formula; symmetry; system; theory; remark; result
the aqueous cleavage of the Si-N bond of SiF3-NHSi(OH)3 (a cluster model of silicon nitride) by HF; -; 3 further explicit waters, etchant at 1 mol/L, associative path; PBE0-D3(BJ)/SMD//B3LYP-D4; this method missed its lab check; "ΔG_RC relative to isolated reactants (T = 25 °C) 18.9 kJ/mol; relative Gibbs energy of TS1 (Si-F bond forming and H transfer, 25 °C, separated reactants taken as zero) 27.6 kJ/mol; ΔG for forming the first intermediate, an adduct, from the separate reactants at 25 °C -6.2 kJ/mol; G_rel of the 2nd TS (H transfer, 25 °C, reference: reactants at infinite separation) 2.0 kJ/mol; Gibbs free energy change from the separated reactants to the second intermediate, an adduct, at 25 °C -24.2 kJ/mol; relative Gibbs energy of the third transition state (Si-O bond formation, 25 °C, separated reactants = 0) -12.2 kJ/mol"
nickel monoaluminide; Pm-3m, no. 221; freestanding 0.72 nm (100) film, thickness 5 atomic layers, two Al-terminated surfaces, T = 300 K, I ∥ [011]; DFT (r2SCAN); "not checked against measurements; a slightly lower magnetic state may exist"; "ballistic electrical conductance per unit width with a rigid -0.2 eV shift of the Fermi level 9.12 G₀/nm; ballistic electrical conductance per unit width with a rigid -0.1 eV shift of the Fermi level 9.88 G₀/nm; ballistic electrical conductance per unit width with a rigid +0.1 eV shift of the Fermi level 12.2 G₀/nm; ballistic electrical conductance per unit width with a rigid +0.2 eV shift of the Fermi level 12.4 G₀/nm"